Simulation summary

| compound | space group | theory | remark | net spin moment [Bohr magnetons per atom] |
|---|---|---|---|---|
| monoclinic CaCeBiAuO6 | Pm, no. 6 | r²SCAN | - | 0.00 |
| orthorhombic YNiO(BO3) | Pnma, no. 62 | r2SCAN+U | - | 0.00 |
| CoInTeO5 | Pc | r2SCAN+U+rVV10 | the magnetic order is undecided | 0.00 |
| YIrB | P21/c | r²SCAN | - | 0.00 |
| triclinic Gd3Y13O24 | P1, no. 1 | r²SCAN | the magnetic order is undecided | 0.17 |
| monoclinic tripotassium hydrogen diselenate | C2/m, no. 12 | r²SCAN | - | 0.00 |
| triclinic TlYbZnCl7 | P-1, no. 2 | r²SCAN | the magnetic order is undecided | 0.00 |
| monoclinic Ba6Hf4ReTcO18 | P2/m, no. 10 | r²SCAN | - | 0.00 |
| monoclinic ZnGa2TiO6 | P21/c, no. 14 | r²SCAN | - | 0.00 |
| hexagonal Ta2B2C | P-6m2, no. 187 | r²SCAN | - | 0.00 |
| monoclinic TiV2O6 | P21/m, no. 11 | r²SCAN | - | 0.22 |
| cubic Sc4CoRu7Sb4 | P-43m, no. 215 | r²SCAN | the magnetic order is undecided | 0.07 |
| tetragonal Ti2Co3CuGa2 | P42/mcm, no. 132 | r²SCAN | - | 0.39 |
| tetragonal NbCrP3 | P4/nmm, no. 129 | r2SCAN+rVV10 | - | 0.00 |
| orthorhombic Th2GaSi3 | Imm2, no. 44 | r²SCAN | - | 0.00 |
| Mg2TiVN4 | I-4m2 | PBEsol | - | 0.00 |